MgCdZnTe<sub>3</sub> (space group No. 160) by LMBJ => average electron effective mass 0.19 m₀
MoP<sub>2</sub> (molybdenum diphosphide) (space group No. 12), +1.5% biaxial strain in the (001) plane by PET-OMat-S (machine-learned potential) => elastic strain energy 5.386 meV atom⁻¹, ⟨σ<sub>∥</sub>⟩ (tension positive) 3.776 GPa